First-principles data

HSE06 on r2SCAN geometries predicts that an O atom (bonded to 2 In, 1 Ga and 1 Zn at 1.93 to 2.28 Å) in amorphous In-Ga-Zn oxide (In:Ga:Zn = 2:1:2) (defect-free, quenched sample 2) (remark: such values missed their lab check; a learned potential made the glass; the sign means little, as η is near 1) has a ¹⁷O quadrupole coupling constant (C_Q) of -2.42 MHz.